Calculated properties

Q: What does r²SCAN give for Fe₂NiB in #82 (uniaxially strained by +0.5% along [001])?
A: The average DOS within approximately ±0.4 eV of the Fermi level is 0.640 states/eV per atom, the spin polarization near EF is -50.41 %, the maximum atom-resolved spin moment is 2.753 μB, the strain energy is 0.240 meV/atom and the stress along the uniaxial loading direction (positive for tension) is 1.450 GPa.